{"formula": "Nb8Ti", "sg": "I4/mmm, #139", "xc": "r2SCAN+D3(BJ)", "DOS within ~0.4 eV of E_F [states/eV per atom]": 1.396}
{"formula": "Cu4Hf3Si4", "sg": "C2/m, #12", "case": "As_{Si} (3-fold site), substitution level 1/12", "xc": "r2SCAN+D3(BJ)+SOC", "DOS within ~0.4 eV of E_F [states/eV per atom]": 0.374}